DFT results

Task: estimate the r2SCAN result for WC-type CrC (#187).
Answer: ρ<sub>calc</sub> 6.49 g/cm³, formation energy with respect to competing phases 89 meV/atom, atomization energy per atom 5.47 eV/atom and density of states at the Fermi energy 0.30 per eV per atom

Task: estimate the r2SCAN result for cobalt gallium antimonide (Co<sub>5</sub>Ga<sub>4</sub>Sb<sub>2</sub>) (#12).
Answer: ρ<sub>calc</sub> 8.21 g/cm³, atomization energy per atom 3.73 eV/atom and density of states at the Fermi energy 0.409 per eV per atom

Task: estimate the r²SCAN+rVV10 result for Li<sub>2</sub>GeSe<sub>3</sub> (#14).
Answer: ρ<sub>calc</sub> 3.98 g/cm³, formation energy with respect to competing phases 32 meV/atom and atomization energy per atom 3.43 eV/atom

Task: estimate the r2SCAN result for nickel telluride (NiTe) (#63).
Answer: ρ<sub>calc</sub> 7.93 g/cm³, formation energy with respect to competing phases 72 meV/atom, atomization energy per atom 3.59 eV/atom and density of states at the Fermi energy 0.49 per eV per atom
Experimentally, NiTe (NiAs type, P63/mmc) has a density of 8.37 g/cm³ (powder, X-ray density). Experimentally, NiTe (P63/mmc) has a cohesive energy of 660 kJ/mol, or 3.42 eV per atom (heats of formation).

Task: estimate the r²SCAN+rVV10 result for mercury beryllium telluride (HgBe<sub>4</sub>Te<sub>5</sub>) (#21).
Answer: ρ<sub>calc</sub> 5.90 g/cm³, formation energy with respect to competing phases 44 meV/atom and atomization energy per atom 3.24 eV/atom

Q: What does r2SCAN give for silver tantalum oxide (AgTaO<sub>3</sub>) (#148)?
A: The ρ<sub>calc</sub> is 8.23 g/cm³, the formation energy with respect to competing phases is 23 meV/atom and the atomization energy per atom is 6.08 eV/atom.
Experimentally, AgTaO3 (perovskite type) has a density of 9.244 g/cm³ (X-ray cell volume).

Q: What does r²SCAN+U give for Sr2CuO3 (Immm)?
A: The ρ<sub>calc</sub> is 5.47 g/cm³ and the formation energy with respect to competing phases is -30 meV/atom.

Q: What does r2SCAN give for chromium rhenium oxide (CrReO<sub>6</sub>) (#225)?
A: The ρ<sub>calc</sub> is 5.66 g/cm³, the formation energy with respect to competing phases is 177 meV/atom, the atomization energy per atom is 5.10 eV/atom and the density of states at the Fermi energy is 0.20 per eV per atom.

Task: estimate the PBEsol result for TaPd3Te (Amm2).
Answer: ρ<sub>calc</sub> 11.30 g/cm³, formation energy with respect to competing phases 56 meV/atom and density of states at the Fermi energy 0.51 per eV per atom

Task: estimate the r2SCAN result for Ba3AgTeO6Cl (P21/m).
Answer: ρ<sub>calc</sub> 5.78 g/cm³, formation energy with respect to competing phases 21 meV/atom and atomization energy per atom 4.63 eV/atom

Task: estimate the r²SCAN+U result for LiMg<sub>4</sub>AlV<sub>4</sub>O<sub>10</sub> (#11).
Answer: ρ<sub>calc</sub> 4.37 g/cm³ and formation energy with respect to competing phases 31 meV/atom

Q: What does vdW-DF-cx give for thorium cobalt silicide (ThCo<sub>2</sub>Si) (#63)?
A: The ρ<sub>calc</sub> is 9.86 g/cm³, the formation energy with respect to competing phases is -34 meV/atom and the density of states at the Fermi energy is 0.71 per eV per atom.

Q: What does r²SCAN+rVV10 give for NaLa<sub>4</sub>Co<sub>2</sub>Zn<sub>2</sub>B<sub>2</sub> (#139)?
A: The ρ<sub>calc</sub> is 5.78 g/cm³, the formation energy with respect to competing phases is 49 meV/atom, the atomization energy per atom is 4.27 eV/atom and the density of states at the Fermi energy is 0.81 per eV per atom.

Task: estimate the r2SCAN result for Mo26Au (Im-3m).
Answer: ρ<sub>calc</sub> 10.53 g/cm³, formation energy with respect to competing phases 61 meV/atom, atomization energy per atom 5.49 eV/atom and density of states at the Fermi energy 0.70 per eV per atom

Task: estimate the r2SCAN result for Na3Li12MgV15SiO48 (P1).
Answer: ρ<sub>calc</sub> 3.00 g/cm³, formation energy with respect to competing phases 18 meV/atom and atomization energy per atom 5.47 eV/atom

Q: What does r²SCANh give for Ba<sub>6</sub>SrZnSn<sub>8</sub>O<sub>24</sub> (#38)?
A: The ρ<sub>calc</sub> is 6.93 g/cm³ and the formation energy with respect to competing phases is 52 meV/atom.

Task: estimate the r2SCAN result for BaPd2Zn2 (I4/mmm).
Answer: ρ<sub>calc</sub> 7.53 g/cm³, formation energy with respect to competing phases 58 meV/atom, atomization energy per atom 3.16 eV/atom and density of states at the Fermi energy 0.34 per eV per atom

Q: What does r2SCAN give for Na<sub>2</sub>GeO<sub>3</sub> (#36)?
A: The ρ<sub>calc</sub> is 3.37 g/cm³, the formation energy with respect to competing phases is -57 meV/atom and the atomization energy per atom is 4.36 eV/atom.
Measurements on it find a density of 3.31 g/cm³ (orthorhombic).

Q: What does r²SCAN+rVV10 give for cesium tantalum tungsten sulfide (CsTaW<sub>6</sub>S<sub>14</sub>) (#174)?
A: The ρ<sub>calc</sub> is 5.57 g/cm³, the formation energy with respect to competing phases is -5 meV/atom and the atomization energy per atom is 5.68 eV/atom.

Task: estimate the r2SCAN result for Sr3PtHf2O9 (Cmcm).
Answer: ρ<sub>calc</sub> 8.08 g/cm³, formation energy with respect to competing phases 106 meV/atom and atomization energy per atom 6.21 eV/atom

Task: estimate the r²SCAN+rVV10 result for HgNb<sub>8</sub>P<sub>4</sub>Se<sub>8</sub> (#187).
Answer: ρ<sub>calc</sub> 6.49 g/cm³, atomization energy per atom 5.26 eV/atom and density of states at the Fermi energy 0.326 per eV per atom

Task: estimate the r2SCAN result for EuAg<sub>15</sub>BeAl<sub>7</sub>B<sub>8</sub>O<sub>32</sub> (#1).
Answer: ρ<sub>calc</sub> 6.16 g/cm³, formation energy with respect to competing phases 108 meV/atom and atomization energy per atom 5.27 eV/atom

Task: estimate the r2SCAN result for silver magnesium cadmium telluride (AgMg<sub>8</sub>Cd<sub>7</sub>Te<sub>16</sub>) (#6).
Answer: ρ<sub>calc</sub> 4.73 g/cm³, formation energy with respect to competing phases 29 meV/atom, atomization energy per atom 2.64 eV/atom and density of states at the Fermi energy 0.26 per eV per atom

Task: estimate the r2SCAN result for Ba<sub>32</sub>Y<sub>16</sub>CuO<sub>48</sub>F<sub>15</sub> (#8).
Answer: ρ<sub>calc</sub> 5.47 g/cm³, formation energy with respect to competing phases 15 meV/atom and atomization energy per atom 5.95 eV/atom